Calculated properties

Task: estimate the ωB97M(2)//PBE0-D3(BJ) result for the gas-phase reaction Ge(NEt2)4 → GeH(NEt2)3 + EtN=CHMe (remark: not checked against measurements).
Answer: ΔH‡_298K for a single step 291.3 kJ/mol

Task: estimate the ωB97M-V//ωB97X-D3(BJ) result for the gas-phase reaction CH3CH2SH + cyclo[OSiH2OSiH2OSiH2OSiH2] → CH3CH2SSiH2OSiH2OSiH2OSiH2OH (second reactant: a molecular model of a siloxane ring of four Si; surface modeled: silica) (remark: not checked against measurements).
Answer: enthalpic barrier at 298 K from infinitely separated reactants along the singlet reaction path 127.5 kJ/mol

Task: estimate the ωB97M(2)//PBE0-D3(BJ) result for the gas-phase reaction SnH3(tBu) → SnH2 + isobutane (remark: not checked against measurements).
Answer: ΔH‡_298K for a single step 227.1 kJ/mol

Q: What does CCSD(T)//ωB97X-D3(BJ) give for the gas-phase proton-transfer reaction NbF$_{5}$ + H$_{2}$O$_{2}$ → Nb(OOH)F$_{4}$ + HF (remark: the same calculation in ωB97M-V missed its lab check on activation energies; its basis overbinds saddles with such heavy atoms, so the barrier is probably too low)?
A: The enthalpic barrier at 298 K from infinitely separated reactants along the singlet reaction path is 15.2 kJ/mol.

Task: estimate the PBE0-D3(BJ) result for the gas-phase reaction MoOBr3 + NH3 → MoOBr2(NH2) + HBr (remark: not checked against measurements; the barrier from the reactants' complex may be much higher).
Answer: single-step enthalpy barrier at 298 K from separated reactants 46.7 kJ/mol and activation entropy ΔS‡ at 298 K and 1 bar, elementary step, referenced to the isolated reactants -153 J/(mol K)

Task: estimate the ωB97M-V//PBE0-D3(BJ) result for the gas-phase reaction Al(iPr-amd)(C2H5)2 → Al(CH3CH(CH3)NC(CH2)NCH(CH3)CH3)(C2H5) + C2H6 (iPr-amd: N,N'-diisopropylacetamidinate) (remark: this method missed its lab check on main-group barriers).
Answer: activation enthalpy ΔH‡ at 298 K, one step 253.6 kJ/mol

Q: What does PW6B95-D3(BJ)//ωB97X-D3(BJ) give for the ligand-exchange channel of the gas-phase HfCl$_{4}$ + SiH$_{3}$N(CH$_{3}$)$_{2}$ reaction leading to Hf(N(CH$_{3}$)$_{2}$)Cl$_{3}$ + SiH$_{3}$Cl (remark: not checked against measurements; the saddle lies below the separated products)?
A: The enthalpic barrier at 298 K from infinitely separated reactants along the singlet reaction path is 19.6 kJ/mol.

Q: What does PW6B95-D3(BJ)//ωB97X-D3(BJ) give for gas-phase protolytic ligand exchange between Al(CH$_{3}$)$_{3}$ and CH$_{3}$CH(CH$_{3}$)OH forming Al(CH$_{3}$CH(CH$_{3}$)O)(CH$_{3}$)$_{2}$ and CH$_{4}$ (remark: the same calculation in ωB97M-V missed its lab check on activation energies)?
A: The enthalpic barrier at 298 K from infinitely separated reactants along the singlet reaction path is -23.6 kJ/mol.

Task: estimate the PBE0-D3(BJ)//ωB97X-D3(BJ) result for the reaction of RuCl2(CO)3 with Si2H6 to form Ru(SiH3)Cl(CO)3 and SiH3Cl in the gas phase (remark: not checked against measurements).
Answer: enthalpic barrier at 298 K from infinitely separated reactants along the singlet reaction path -21.3 kJ/mol

Q: What does PW6B95-D3(BJ)//ωB97X-D3(BJ) give for the gas-phase protolysis IrCp(CO)2 + HI → IrI(CO)2 + CpH (remark: the same calculation in ωB97M-V missed its lab check on activation energies)?
A: The enthalpic barrier at 298 K from infinitely separated reactants along the singlet reaction path is 104.6 kJ/mol.

Q: What does ωB97M-V//ωB97X-D3(BJ) give for the gas-phase oxidative addition Pt(CH3)2 + CH3OH → PtH(CH3O)(CH3)2 (remark: this method missed its lab check on activation energies)?
A: The enthalpic barrier at 298 K from infinitely separated reactants along the singlet reaction path is 71.0 kJ/mol.

Task: estimate the PW6B95-D3(BJ)//ωB97X-D3(BJ) result for the gas-phase oxidative addition IrCp(CO) + H2O → IrHCp(OH)(CO) (remark: the same calculation in ωB97M-V missed its lab check on activation energies; strong spin-orbit coupling is left out).
Answer: TS enthalpy relative to isolated reactants (triplet surface, T = 298 K) 122.7 kJ/mol

Q: What does r2SCAN-D4//ωB97X-D3(BJ) give for the gas-phase silylation MoOCl3 + SiH4 → MoO(SiH3)Cl2 + HCl (remark: not checked against measurements)?
A: The ΔH‡(298 K) relative to separated reactants on the doublet surface is 96.0 kJ/mol.

Q: What does PBE0-D3(BJ) give for the gas-phase reaction MoOF3 + H2 → Mo(O)HF2 + HF (remark: not checked against measurements)?
A: The single-step enthalpy barrier at 298 K from separated reactants is 82.2 kJ/mol and the activation entropy ΔS‡ at 298 K and 1 bar, elementary step, referenced to the isolated reactants is -128 J/(mol K).

Task: estimate the r2SCAN-D4//ωB97X-D3(BJ) result for the ligand-exchange channel of the gas-phase ZrCl$_{4}$ + SiH$_{3}$N(CH$_{3}$)$_{2}$ reaction leading to Zr(N(CH$_{3}$)$_{2}$)Cl$_{3}$ + SiH$_{3}$Cl (remark: not checked against measurements).
Answer: enthalpic barrier at 298 K from infinitely separated reactants along the singlet reaction path 24.3 kJ/mol

Task: estimate the ωB97M-V//PBE0-D3(BJ) result for the gas-phase reaction Bi(OMe)3 → BiH(OMe)2 + HCHO (remark: not checked against measurements).
Answer: ΔH‡_298K for a single step 175.2 kJ/mol, Gibbs activation energy of the one-step reaction at 298 K and 1 bar 172 kJ/mol, Gibbs activation energy of the one-step reaction at 500 K and 1 bar 172 kJ/mol and Gibbs activation energy of the one-step reaction at 700 K and 1 bar 172 kJ/mol